reaction of adsorbed N,N'-dimethylacetamidinate with adsorbed H2O to give adsorbed N,N'-dimethylacetamidine and adsorbed OH on Ru(10-11), HMe-amd: N,N'-dimethylacetamidine, Me-amd: N,N'-dimethylacetamidinate / harmonic transition-state theory on rev-vdW-DF2 (remark: this method missed its lab check on barriers) / log10 of the forward rate constant in s⁻¹ (200 °C, per site at unit coverages) 6.6 / log10 of the forward rate constant in s⁻¹ (300 °C, per site at unit coverages) 7.3 / log10 of the forward rate constant in s⁻¹ (400 °C, per site at unit coverages) 7.9 / log10 of the backward rate constant in s⁻¹ (300 °C, per site at unit coverages) 6.2
reaction Mo((CH3)3CN)2(N(CH3)2)2* → Mo(CH3C(CH2)(CH3)N)((CH3)3CN)(N(CH3)2)2* + H* on Mo(110) precovered with 24.0 B per nm², simulation cell of 1.75 nm² in the surface plane / harmonic transition-state theory on r2SCAN+rVV10//rev-vdW-DF2 (remark: the same calculation in rev-vdW-DF2 missed its lab check on clean surfaces' barriers; the search may have missed a lower arrangement of the layer; may be too fast, as any rise to the separated fragments isn't counted) / log10 of the forward rate constant in s⁻¹ (200 °C) -3.9 / log10 of the forward rate constant in s⁻¹ (300 °C) -1.1 / log10 of the forward rate constant in s⁻¹ (400 °C) 0.9 / log10 of the reaction probability per collision from the gas (300 °C) 0.0